First-principles data

## LiGaSnSe₄ (I-4)
HSE06 results
calculated least direct gap: 2.30 eV

## YCrTeO₆ (P-31c)
HSE06 results
calculated least direct gap: 4.77 eV
density: 5.51 g/cm³
energy above competing phases: -22 meV/atom

## MgHgO₂ (R-3m)
AFQMC on cohesion (with the RPA's size correction) results
cohesive energy by AFQMC: 3.61 eV per atom
share of the cohesive energy that comes from correlation: 50 %

## In₂GaS (R-3m)
r2SCAN+rVV10 results
magnetic moment: 0.00 μB per atom